Calculated properties

monoclinic NbPrO$_{4}$, electron carriers by hybrid DFT (HSE06) => highest power factor over relaxation time (300 K) 15 ×10¹⁰ W/(m K² s), highest power factor over relaxation time (600 K) 35 ×10¹⁰ W/(m K² s), highest power factor over relaxation time (900 K) 46 ×10¹⁰ W/(m K² s)